DFT results

tungsten mononitride (WN) (Pm3̄m, no. 221), diffusion of interstitial oxygen, ground state O on a N site with the N atom pushed out, 1 bar each of H₂O and H₂, dilute limit, no compound formation; r2SCAN + harmonic transition-state theory (remark: not checked against measurements; the lowest interstitial has a host atom off its site, which may take a high barrier to reach; in the undisturbed crystal it would dissolve less, bind to vacancies much more strongly and perhaps move faster; one hop wasn't confirmed by a DFT saddle, so a barrier may be higher; a lower path may have been missed; reaching this path from the most stable site may cost more); common logarithm of the permeability coefficient in atoms per metre per second at 100 °C -61.2; common logarithm of the permeability coefficient in atoms per metre per second at 400 °C -24.9; common logarithm of the permeability coefficient in atoms per metre per second at 800 °C -7.9
zirconium mononitride (ZrN) (Fm3̄m, no. 225), diffusion of interstitial bromine, ground state Br on a N site with the N atom pushed out, 1 bar Br₂, dilute limit, no compound formation; PBEsol + harmonic transition-state theory on rescaled r2SCAN geometries and vibrations (remark: not checked against measurements; the small cell strains the interstitial, raising its energy; the small cell strains the saddle, raising its energy); common logarithm of the permeability coefficient in atoms per metre per second at 100 °C -141.0; common logarithm of the permeability coefficient in atoms per metre per second at 400 °C -70.5; common logarithm of the permeability coefficient in atoms per metre per second at 800 °C -37.8
nickel (Ni) (Fm3̄m, no. 225), diffusion of interstitial bromine, ferromagnetic host, exposed to HBr and H₂ at 1 bar each, treated as a dilute solid solution with no compound precipitation; RPBE + harmonic transition-state theory (remark: not checked against measurements; the small cell strains the interstitial, raising its energy; the small cell strains the saddle, raising its energy); common logarithm of the permeability coefficient in atoms per metre per second at 100 °C -80.5; common logarithm of the permeability coefficient in atoms per metre per second at 400 °C -37.1; common logarithm of the permeability coefficient in atoms per metre per second at 800 °C -16.9
titanium monosilicide (TiSi) (Pnma, no. 62), diffusion of interstitial helium, maximum over directions, along [010], 1 bar of helium, treated as a dilute solid solution with no compound phases; r2SCAN+rVV10 + harmonic transition-state theory on rescaled r2SCAN geometries and vibrations (remark: not checked against measurements); common logarithm of the permeability coefficient in atoms per metre per second at 100 °C -42.2; common logarithm of the permeability coefficient in atoms per metre per second at 400 °C -16.4; common logarithm of the permeability coefficient in atoms per metre per second at 800 °C -4.4
Ni₂Al₃ (P3̄m1, no. 164), diffusion of interstitial iodine, in its stable configuration I displaces Al and occupies its site, along [001], where diffusion is fastest, HI and H₂ partial pressures of 1 bar each, dilute limit assumed, compound formation neglected; r2SCAN+rVV10 + harmonic transition-state theory on rescaled r2SCAN geometries and vibrations (remark: not checked against measurements; the lowest interstitial has a host atom off its site, which may take a high barrier to reach; in the undisturbed crystal it would dissolve less, bind to vacancies much more strongly and perhaps move faster; one saddle of the network is mostly a move of host atoms, with an assumed prefactor; reaching this path from the most stable site may cost more); common logarithm of the permeability coefficient in atoms per metre per second at 100 °C -60.8; common logarithm of the permeability coefficient in atoms per metre per second at 400 °C -26.3; common logarithm of the permeability coefficient in atoms per metre per second at 800 °C -10.1
iridium dioxide (IrO₂) (P4₂/mnm, no. 136), diffusion of interstitial phosphorus, ∥ [001] (fastest axis), P_P2 = 1 bar, hypothetical dilute solid solution with no compound formed; r2SCAN + harmonic transition-state theory (remark: not checked against measurements; one saddle of the network is mostly a move of host atoms, with an assumed prefactor; reaching this path from the most stable site may cost more); common logarithm of the permeability coefficient in atoms per metre per second at 100 °C -26.0; common logarithm of the permeability coefficient in atoms per metre per second at 400 °C -6.7; common logarithm of the permeability coefficient in atoms per metre per second at 800 °C 2.3
RuSi (Pm-3m), He migration by the interstitial mechanism, under 1 bar of He, as if the solution stayed dilute and no compound formed; RPBE + harmonic transition-state theory on rescaled r2SCAN geometries and vibrations (remark: not checked against measurements; the barrier differs much at the rougher settings that chose the path); common logarithm of the permeability coefficient in atoms per metre per second at 100 °C -71.5; common logarithm of the permeability coefficient in atoms per metre per second at 400 °C -32.2; common logarithm of the permeability coefficient in atoms per metre per second at 800 °C -14.0
NbC (Fm-3m), N migration by the interstitial mechanism, under 1 bar of N2, as if the solution stayed dilute and no compound formed; r2SCAN+rVV10 + harmonic transition-state theory on rescaled r2SCAN geometries and vibrations (remark: not checked against measurements; the defect's cell may have distorted, which slightly raises its energy; the barrier differs much at the rougher settings that chose the path); common logarithm of the permeability coefficient in atoms per metre per second at 100 °C -43.9; common logarithm of the permeability coefficient in atoms per metre per second at 400 °C -16.2; common logarithm of the permeability coefficient in atoms per metre per second at 800 °C -3.3
Ni2Si (Pnma), P migration by the interstitial mechanism, at rest P takes a site of Si and pushes that atom out, in the fastest direction, along [010], under 1 bar of P2, as if the solution stayed dilute and no compound formed; r2SCAN+rVV10 + harmonic transition-state theory on rescaled r2SCAN geometries and vibrations (remark: not checked against measurements; the lowest interstitial has a host atom off its site, which may take a high barrier to reach; in the undisturbed crystal it would dissolve less, bind to vacancies more strongly and perhaps move faster; the small cell strains the saddle, raising its energy; reaching this path from the most stable site may cost more); common logarithm of the permeability coefficient in atoms per metre per second at 100 °C -24.7; common logarithm of the permeability coefficient in atoms per metre per second at 400 °C -5.9; common logarithm of the permeability coefficient in atoms per metre per second at 800 °C 2.9